1. Sr5Ga2Sn [Fmmm], neutral Sr vacancy (8-fold site), 32-atom cell: r2SCAN average displacement of first-nearest-neighbor atoms away from the defect site -0.135 Å, largest displacement magnitude among host-lattice atoms 0.723 Å
2. GaInLi₂Te₄ [I4̄], neutral gallium antisite on the lithium site (site 2 of 2), 40 atoms per supercell: r2SCAN average displacement of first-nearest-neighbor atoms away from the defect site 0.226 Å, largest displacement magnitude among host-lattice atoms 0.227 Å
3. As₇Ga₄In₃ [R3], neutral arsenic antisite on the indium site, 28 atoms per supercell: r2SCAN average displacement of first-nearest-neighbor atoms away from the defect site -0.001 Å, largest displacement magnitude among host-lattice atoms 0.045 Å
4. Ba2Rh5Ge4 [Fmmm], neutral Ba vacancy, 33-atom cell: r2SCAN average displacement of first-nearest-neighbor atoms away from the defect site -0.048 Å, largest displacement magnitude among host-lattice atoms 0.514 Å
5. Au₃Ir₃La₈Rh [R3̄m], neutral lanthanum-site vacancy (6-fold site), 30 atoms per supercell: r2SCAN average displacement of first-nearest-neighbor atoms away from the defect site -0.744 Å, largest displacement magnitude among host-lattice atoms 1.042 Å
6. O₃SrTc [Imma], neutral oxygen-site vacancy (6-fold site), 30 atoms per supercell: r2SCAN average displacement of first-nearest-neighbor atoms away from the defect site -0.328 Å, largest displacement magnitude among host-lattice atoms 0.331 Å
7. Fe₂Hf₃Ni [P4/mmm], neutral hafnium-site vacancy (next to 8 Fe), 24 atoms per supercell: r2SCAN average displacement of first-nearest-neighbor atoms away from the defect site 0.082 Å, largest displacement magnitude among host-lattice atoms 0.208 Å
8. MoW₂ [Cmmm], neutral molybdenum-site vacancy, 24 atoms per supercell: r2SCAN average displacement of first-nearest-neighbor atoms away from the defect site -0.026 Å, largest displacement magnitude among host-lattice atoms 0.029 Å
9. AlCu₄La₂Sn₃ [P4̄m2], neutral copper-site vacancy (site 2 of 3), 30 atoms per supercell: r2SCAN average displacement of first-nearest-neighbor atoms away from the defect site -0.130 Å, largest displacement magnitude among host-lattice atoms 0.134 Å
10. FrInO₂ [I4̄2d], neutral indium-site vacancy, 32 atoms per supercell: r2SCAN average displacement of first-nearest-neighbor atoms away from the defect site 0.192 Å, largest displacement magnitude among host-lattice atoms 0.404 Å
11. Fe₂RbTe₃ [Cmcm], neutral tellurium antisite on the iron site, 24 atoms per supercell: PBEsol average displacement of first-nearest-neighbor atoms away from the defect site 0.026 Å, largest displacement magnitude among host-lattice atoms 0.978 Å
12. AlGa₄Mn [I4/mcm], neutral aluminum antisite on the manganese site, 24 atoms per supercell: PBEsol average displacement of first-nearest-neighbor atoms away from the defect site 0.139 Å, largest displacement magnitude among host-lattice atoms 0.160 Å
13. AlCdCuS₃ [Cm], neutral cadmium-site vacancy, 36 atoms per supercell: PBEsol average displacement of first-nearest-neighbor atoms away from the defect site -0.166 Å, largest displacement magnitude among host-lattice atoms 0.223 Å
14. Ni₃PtSb₄Sr₂ [P4̄m2], neutral antimony-site vacancy (site 2 of 3), 30 atoms per supercell: r2SCAN average displacement of first-nearest-neighbor atoms away from the defect site 0.153 Å, largest displacement magnitude among host-lattice atoms 0.166 Å
15. MnZnZr₂ [P4/mmm], neutral manganese antisite on the zinc site, 32 atoms per supercell: r2SCAN average displacement of first-nearest-neighbor atoms away from the defect site -0.059 Å, largest displacement magnitude among host-lattice atoms 0.061 Å
16. Mo₂S₈WZr [P3m1], neutral sulfur-site vacancy (site 4 of 8), 36 atoms per supercell: r2SCAN+rVV10 average displacement of first-nearest-neighbor atoms away from the defect site 0.029 Å, largest displacement magnitude among host-lattice atoms 0.124 Å